First-principles data

tetragonal GaGeS4Sb (No. 119) by DFT-LDA -> DOS near E_F (about ±0.2 eV) 0.201 states/eV per atom
orthorhombic CN2Nb2Ta (No. 44), +3% (001) biaxial strain by SCAN -> DOS near E_F (about ±0.2 eV) 0.316 states/eV per atom